DFT results

Within r2SCAN + transition-state theory with a kT/h prefactor, a near-interface Si dangling bond with two C and one N back-bonds at nitrided SiO₂ on 4H-SiC(11-20) (0.6 Å into the 4H-SiC from interface 2, total charge -1, reaction: Si-H + H in a bond of the channel → bare Si + H2) (remark: one path at one site in one model; the bonds that change differ from those named; the same calculation in HSE06 missed its lab check) is found to have a lg(kf/s⁻¹), ZPE-corrected, at 125 °C of -5.6, a lg(kf/s⁻¹), ZPE-corrected, at 400 °C of 2.2, a log10 kr (s⁻¹, ZPE-corrected, T = 125 °C) of 6.6 and a log10 kr (s⁻¹, ZPE-corrected, T = 400 °C) of 9.4.

Within r2SCAN, an O atom (bonded to 1 Ga and 2 Zn; 3.12 Å from the defect) at an O vacancy (charge 0; the missing O was bonded to 1 Ga and 2 Zn; nearest metals Zn at 1.6 Å, Ga at 1.7 Å, Zn at 1.8 Å, Zn at 2.7 Å and Zn at 3.3 Å) in InGaZnO4 in the amorphous phase (remark: such values missed their lab check; a learned potential made the glass) is found to have a ¹⁷O quadrupolar coupling constant C_Q of 4.68 MHz and an asymmetry ηQ of the quadrupole coupling tensor of 0.54.

Within r2SCAN, Zr3Au2Al (space group Fd-3m) (relaxed using the r2SCAN functional) is found to have a ⟨vF⟩ of 2.11 ×10⁵ m/s.

polar orthorhombic (Pca21) Hf0.5Zr0.5O2 ((001) film at -1% biaxial strain, one quasi-random Hf16Zr16O64 cell, single domain, axis 1 the long one and 3 along the polarization as counted from fluorite) was studied in r2SCAN (remark: not checked against measurements), where its d33,f along the film normal equals -2.54 pm/V.

N2H4 adsorbed on clean Ge(100)-(2×2), primitive cell, buckled dimers (not dissociated, surface concentration 0.78E14 cm-2) was studied in HSE06-D3//r2SCAN+rVV10 (remark: the same calculation in r2SCAN+rVV10 missed its lab check), where its energy of adsorption, negative when adsorption is favorable equals -1.38 eV.

Within r2SCAN-D4/SMD//B3LYP-D4, the oxidation of the Si-Si linkage in SiH(OH)2-SiH3 (a molecular model of silicon) in aqueous media with H2O2 as the oxidant (3 additional explicit waters, etchant concentration 1 mol L⁻¹, via a stepwise oxidation mechanism, not the lowest route located) (remark: this method missed its lab check) is found to have a ΔG‡ at 25 °C (maximum rise in G from the reactants or any prior minimum) of 57.7 kJ mol⁻¹.

Within PBEsol on rescaled r2SCAN geometries, the bound H–vacancy pair, with the vacancy on the Al site, in Ti2AlC (space group P63/mmc) (Al vacancy creation plus H insertion beside 3 Ti, chemical potentials set by H2 gas and pure aluminum) (remark: not checked against measurements) is found to have a heat of solution without zero-point correction of 1.96 eV and a solution energy including r2SCAN zero-point energy of 2.03 eV.

A substitutional As impurity at the Ga site (As(Ga)) in GaN (charge state 0, defect concentration 1×10²⁰ cm⁻³, orientational average) was studied in HSE06 (partly with r2SCAN force constants) + T-matrix and Boltzmann transport (remark: the same calculation in r2SCAN missed its lab check), where its lattice thermal conductivity at 300 K with defect scattering from the mass difference only equals 236 W m-1 K-1 and its lattice thermal conductivity κL at 300 K including only the force-constant perturbation of the defect equals 119 W m-1 K-1.

Tricarbonyl(cycloheptatriene)molybdenum adsorbed on TiN(100) (clean surface) (1.16 nm² periodic slab model) was studied in optB88-vdW//r2SCAN+rVV10 (remark: not checked against measurements; the adsorbed molecule has a nearly broken bond), where its adsorption energy for molecular (undissociated) adsorption, negative if favourable equals -2.10 eV.

Within HSE06-D3(BJ)//r2SCAN+rVV10 with a CCSD(T) cluster correction, the reaction Si2H6(g) → SiH3* + SiH3* (dissociative adsorption) at two bonded surface atoms (bare Si and bare Si) on Si(110) surface with its remaining dangling bonds terminated by H (1.25 nm² simulation cell) (remark: not checked against measurements) is found to have a precursor-state adsorption energy before reaction (negative = bound) of -0.45 eV and a reaction energy relative to the separated reactants of -2.66 eV.

Within LC-ωPBE-D3(BJ)/SMD//B3LYP-D4 with no outer waters, the aqueous-phase ligand exchange [Co(H2O)6]²⁺ + C3H3N2⁻ → [Co(C3H4N2)(OH)(H2O)4]⁺ + H2O (ligand, in any protonation state: pyrazole) (remark: the same calculation in ωB97M-V/SMD missed its lab check; the method's mean absolute error on like measurements is 8.8 log units) is found to have a log10 of the complex formation constant at 25 °C of 14.8.

Ru(tmm)(CO)2 adsorbed on Ru(0001) (tmm: trimethylenemethane) was studied in rev-vdW-DF2 (remark: this method missed its lab check), where its formation energy relative to Ru(s), CH4(g), H2O(g) and H2(g) equals 5.36 eV.